## AlBaPdSi₂ (I4mm)
WC results
V/N: 20 Å³ per atom

## AsCaN (P2₁/m)
PET-OMAD-S (machine-learned potential) results
V/N: 18 Å³ per atom